PBEsol gives As1 N3 Pt2 [P21, No. 4] (remark: doubtful: the cell and its end members may not have kept one structure) a ΔE_mix vs. Pa-3 PtN2 and Pa-3 PtAs2 of 329.8 meV atom⁻¹.